{"compound": "Ba2ScAlS5", "space_group": "Cmc21", "method": "r²SCAN and r²SCAN+rVV10", "static dielectric constant": 12.2}
{"compound": "BaTaNbS6", "space_group": "P3", "method": "r²SCAN and r²SCAN+rVV10", "static dielectric constant": 18.8}
{"compound": "MgFe2O5", "space_group": "Cmcm", "method": "PBEsol+U", "static dielectric constant": 30.4}
{"compound": "Ba2YCu5S6", "space_group": "C2/m", "method": "r2SCAN meta-GGA", "static dielectric constant": 15.1}